Simulation summary

compound; system; method; remark; result
slab model of the orthorhombic Pca21 HfO2 (001) surface (free-standing, 6 cation layers); polar axis c, 1×2 cell, with 2 × (OH⁻ added on the positive face and H⁺ added on the negative face), doped with 1 N for O and 1 F for O per 52 Å² cell, dopants in the outermost cation layer at the polarization's negative face; PBEsol on r²SCAN+rVV10 geometries; not checked against measurements; solution energy (taking up HF and NH3 and giving off H2O) 0.079 eV per N
unsupported (-111) nanosheet comprising 6 cationic layers of m-Hf0.5Zr0.5O2 (P21/c); Hf and Zr in alternate planes, bare, doped with 2 N for O and 1 O vacancy per 44 Å² cell, dopants in the second cation layer; r²SCAN on r²SCAN+rVV10 geometries; "not checked against measurements; includes a move of the O vacancy to the surface"; "energy of solution of nitrogen from NH3, releasing H2O 2.807 eV per N; Δ(E_vac,near − E_vac,far) on doping (faces near to and far from the dopants) -0.56 eV"